Simulation summary

Ga5P2AsSb2 (R3m) by DFT (r2SCAN) -> min. optical phonon freq. at Γ (imag. as negative) 38.53 cm-1, average lattice thermal conductivity at room temperature 19.44 W/(m K), κL perpendicular to c at room temperature 22.49 W/(m K), κph ∥ c at room temperature 13.35 W/(m K), directionally averaged lattice thermal conductivity at room temperature without isotope scattering 19.91 W/(m K)
M-YTaO4 (C2/c) by MACE-MPA-0 (machine-learned potential) -> min. optical phonon freq. at Γ (imag. as negative) 105.3 cm-1
ordered Al0.5In0.5Te0.5S2.5 (P1), on the lattice of InGaTeS5 by DFT (r2SCAN) -> min. optical phonon freq. at Γ (imag. as negative) 45.48 cm-1
Ta4C3Si (Pmm2) by hybrid DFT (HSE06) -> min. optical phonon freq. at Γ (imag. as negative) 78.51 cm-1
ordered Cd0.5Hg0.5Se (P3m1) by Stillinger-Weber (force field) -> min. optical phonon freq. at Γ (imag. as negative) 36.56 cm-1
B1 PbSe, +1% biaxial strain in the (110) plane, other dimensions held by vdW-DF-cx -> min. optical phonon freq. at Γ (imag. as negative) 51.07 cm-1
TaCo3 (I4/mmm) by DFT (r2SCAN) -> min. optical phonon freq. at Γ (imag. as negative) 176.1 cm-1
Be2PN3 (Cmc21), at 2.5 GPa by DFT (r2SCAN) -> min. optical phonon freq. at Γ (imag. as negative) 332.5 cm-1, average electronic part of the relative permittivity 4.340, directionally averaged long-wavelength refractive index 2.083
NaAu2Cl3 (I4/mmm) by PET-OMat-S (machine-learned potential) (remark: doubtful: it relaxed to a cell whose proportions differ from the given one's by over 8%) -> min. optical phonon freq. at Γ (imag. as negative) -99.51 cm-1
TlGaS2 (I4/mcm) by hybrid DFT (HSE06) -> min. optical phonon freq. at Γ (imag. as negative) -67.84 cm-1
Mg2Pb3S3Se2 (R-3m), +2% biaxial strain in the (10-10) plane, other dimensions held by hybrid DFT (HSE06) -> min. optical phonon freq. at Γ (imag. as negative) 26.18 cm-1
HfSi5C6 (R3), +3% biaxial strain in the (0001) plane by DFT-PBEsol -> min. optical phonon freq. at Γ (imag. as negative) 116.9 cm-1, average electronic part of the relative permittivity 8.927, directionally averaged long-wavelength refractive index 2.988, optical birefringence (extraordinary minus ordinary) 0.068
HfGe2 (Fddd) by hybrid DFT (HSE06) -> min. optical phonon freq. at Γ (imag. as negative) 93.80 cm-1
LuInSi2O7 (C2) by MACE-MPA-0 (machine-learned potential) -> min. optical phonon freq. at Γ (imag. as negative) 99.04 cm-1
MgIn2 (Cmmm) by SevenNet-0 (machine-learned potential) -> min. optical phonon freq. at Γ (imag. as negative) 18.67 cm-1
AgZnBi (C2/m) by DFT (r2SCAN) -> min. optical phonon freq. at Γ (imag. as negative) 36.89 cm-1